DFT results

Formula; Symmetry; Functional; Remark; ω_max(Γ) [cm^-1]
ordered Na0.5Li0.5I; Pna21, #33; r²SCAN+rVV10; without LO-TO splitting; 301
InI; Cmcm; r²SCAN; without LO-TO splitting; 82
RbLi2AcF6; P4/mmm, #123; PBEsol; without LO-TO splitting; 439
KLaO2; R-3m, #166; HSE06; without LO-TO splitting; 426
Li4Ga3Si3O12Cl; P-43n; r²SCAN+rVV10; without LO-TO splitting; 1020
KInF4; Cmc21; r²SCAN; without LO-TO splitting; 549
Zr7O9F10; Pbam, #55; r²SCAN+rVV10; without LO-TO splitting; 853
calcium metaborate; C2, #5; r²SCAN; without LO-TO splitting; 1497